DFT results

According to r²SCAN, a selenium substitutional on oxygen in c-diindium trioxide (charge state +4, Se relaxed off-center, resembling an interstitial–vacancy pair) has a 3rd shortest Se–In distance, counting neighbors of Se and of its unrelaxed position of 3.45 Å, a Se–In stretching force constant for the 3rd nearest In among the neighbors of Se and of its initial site of 1.0 eV/Å², a d(Se–In) for the 4th closest In atom among the neighbours of Se and of its initial site of 3.77 Å and a k_stretch(Se–In) for the 4th closest In to Se among those adjacent to it or to its initial site of 0.7 eV/Å².